First-principles data

When recoil-free γ-ray resonance absorption by iridium-193 in Ir1 Ni1 Si2 Sr1 (I-4m2) is calculated with r2SCAN, the Ir IS vs. Ir metal is 0.59 mm/s.
When recoil-free γ-ray resonance absorption by iridium-193 in Ir1 Zn4 Zr5 (P4/mmm) is calculated with r2SCAN, the Ir IS vs. Ir metal is 1.76 mm/s.